DFT results

We ran vdW-DF-cx on Pd3Ag [Pm-3m] (remark: doubtful) and found that its mean Fermi velocity is 2.967 10⁵ m/s.